compound	space group	theory	remark	magnetic moment per atom [Bohr magnetons per atom]
Mn₂NiAl₂ intermetallic	I4/mmm	DFT (r2SCAN)	-	0.0
CdCo2F6	Immm	r²SCAN+rVV10	-	0.0
Zr₃BeC₃ (zirconium beryllium carbide)	R3m	DFT (r2SCAN)	-	0.0
BeHAsO₄·H₂O	P1	r²SCAN+rVV10	-	0.0
NiCr₂Te₄ (nickel chromium telluride)	C2/m	DFT (PBE)	-	0.0
Rb₃Bi₂Cl₉ (rubidium bismuth chloride)	P321	r²SCAN+rVV10	-	0.0
Fe2OCl2	I4/mmm	r²SCAN+U	-	0.0
Co₂S₃ (cobalt sulfide)	R3̄c	DFT (PBE)	-	0.0
FeInIrO₆ (iron indium iridium oxide)	P3	r²SCAN+U	the magnetic order is undecided	0.0
Cr7O12	P312	r²SCAN+U	-	0.6
NbIr intermetallic	P4/mmm	DFT (PBE)	-	0.0
Mg₃ZrSe₄ (magnesium zirconium selenide)	R3̄m	r²SCAN+rVV10	-	0.0
Ba2LaBiO6	R-3	hybrid DFT (HSE06)	-	0.0
SrPt4Si4	P42/nmc	DFT (r2SCAN)	-	0.0
BiCuSCl2	Cmcm	HSEsol	-	0.0
KMg₂PS	I4mm	DFT (r2SCAN)	-	0.0
Hg9O6Br2	P1	r²SCAN+D4	-	0.0
EuB₂O₂F₄	P1	DFT (r2SCAN)	the magnetic order is undecided	0.8
BiF₃ (bismuth fluoride)	Pnma	r²SCAN+D4	-	0.0
LiAlS₂ (lithium aluminum sulfide)	I4̄2d	DFT (PBE)	-	0.0
LiMnO₂ (lithium manganese oxide)	P2₁/c	r²SCAN+U+rVV10	-	0.0
orthorhombic PdSe₂	-	optB88-vdW	-	0.0
AcPtBi intermetallic	R3m	r²SCAN+rVV10	-	0.0
K₄Li₂Hg₂S₅ (potassium lithium mercury sulfide)	Fmm2	r²SCAN+rVV10	-	0.0
NaPH₂	Fddd	DFT (r2SCAN)	-	0.0
TiF₃ (titanium fluoride)	I4₁	r²SCAN+U	-	0.0
Sc₂Ni₃Ge (scandium nickel germanide)	P6₃/mmc	DFT (PBE)	-	0.0
Li₂HgSc₂Te₅ (lithium mercury scandium telluride)	P3m1	r²SCAN+rVV10	-	0.0
Yb₃S₂F₄	I4/mmm	DFT (PBE)	-	0.2
Zn₂PtO₄ (zinc platinum oxide)	Imma	DFT (r2SCAN)	-	0.0
stibnite (Sb2S3)	Pnma	DFT (PBE)	-	0.0
HgCd₄O₅ (mercury cadmium oxide)	I4/m	DFT (r2SCAN)	-	0.0